First-principles data

When BiBr3 in C2/m is calculated with r²SCAN+D4, the electron effective mass is 0.78 m_e.
When Zn2SnO4 (zinc tin oxide) in P4_122, tetragonal (carriers: electrons) is calculated with HSE06 with spin-orbit coupling where it matters, the electron effective mass is 0.27 m_e. Measurements on Zn2SnO4 (Fd-3m) find an electron mass of 0.23 m_e.
We ran r2SCAN on Li3ReO5 (lithium rhenium oxide) in P-1, triclinic and found that its electron effective mass is 3.55 m_e.
When KHfTiN3 (potassium hafnium titanium nitride) in I4mm, tetragonal is calculated with r2SCAN, the electron effective mass is 0.38 m_e.
We ran r2SCAN on InTeI in Pca2_1, orthorhombic and found that its electron effective mass is 0.61 m_e.
When Ca3MgSi2 (calcium magnesium silicide) in P2_1/m, monoclinic is calculated with r²SCAN+rVV10, the electron effective mass is 0.24 m_e.
We ran r2SCAN on Zn2P2S6 in C2/m, monoclinic and found that its electron effective mass is 0.34 m_e.
When BiAsO4 in I4_1/amd, tetragonal is calculated with r2SCAN, the electron effective mass is 1.30 m_e.
We ran r2SCAN on CsSbO2 in C2/c, monoclinic and found that its electron effective mass is 1.13 m_e.
When Na3La3Sn2Se8 (sodium lanthanum tin selenide) in R3m, rhombohedral is calculated with r2SCAN, the electron effective mass is 0.37 m_e.
We ran r²SCAN+rVV10 on Mn3SeS2 in I4/mmm, tetragonal and found that its electron effective mass is 1.49 m_e.
We ran r2SCAN on monoclinic NaSbS2 and found that its electron effective mass is 0.42 m_e.
We ran r2SCAN on LiCrSe2 (lithium chromium selenide) in R-3m, rhombohedral and found that its electron effective mass is 1.06 m_e.
When CaGeI4 in P2_1/m, monoclinic is calculated with r²SCAN+rVV10, the electron effective mass is 0.70 m_e.
When TlSbAs4S2 in Pc, monoclinic is calculated with r²SCAN+rVV10, the electron effective mass is 0.35 m_e.
We ran r2SCAN on SnZnCu2Se3S in P1, triclinic and found that its electron effective mass is 0.08 m_e.
We ran r2SCAN on Cs3TlCl4 (cesium thallium chloride) in R3m, rhombohedral and found that its electron effective mass is 1.25 m_e.
We ran r2SCAN on PbMgO3 (lead magnesium oxide) in R-3, rhombohedral and found that its electron effective mass is 0.27 m_e.
We ran r2SCAN on Na2Ca3AgAs3 (sodium calcium silver arsenide) in Amm2, orthorhombic and found that its electron effective mass is 0.15 m_e.
When BaCa2H6 (barium calcium hydride) in P-62m, hexagonal is calculated with r2SCAN, the electron effective mass is 0.91 m_e.
We ran r2SCAN on Tl2SnAs2Se6 in P-3 and found that its electron effective mass is 0.40 m_e.
When Tl2BaS2 (thallium barium sulfide) in R-3m, rhombohedral is calculated with r²SCAN+rVV10, the electron effective mass is 0.54 m_e.
We ran r²SCAN+rVV10 on 1T-ZrS2 and found that its electron effective mass is 0.73 m_e.
We ran r²SCAN+rVV10 on LiSrBi intermetallic in P6_3/mmc, hexagonal and found that its electron effective mass is 0.37 m_e.
When Nowotny–Juza ZnLiP is calculated with r2SCAN, the electron effective mass is 0.33 m_e.
We ran r2SCAN on PbB4O7 in Pmn21 and found that its electron effective mass is 0.67 m_e.
We ran r2SCAN on HgIn2Se4 (mercury indium selenide) in P2_1/m, monoclinic and found that its electron effective mass is 0.11 m_e.
We ran r2SCAN on MgSc2S4 in Imma and found that its electron effective mass is 0.59 m_e.
When IrTe6Br3 in R-3c, rhombohedral is calculated with r²SCAN+D4, the electron effective mass is 0.47 m_e.
When GaAgTeSe in Pna2_1, orthorhombic is calculated with r²SCAN+rVV10, the electron effective mass is 0.10 m_e.
We ran r²SCAN+U on LaFe3O6 (lanthanum iron oxide) in C2/m, monoclinic and found that its electron effective mass is 2.29 m_e.
We ran r²SCAN+D4 on ordered W0.5Mo0.5O3 in P4mm, tetragonal and found that its electron effective mass is 0.24 m_e.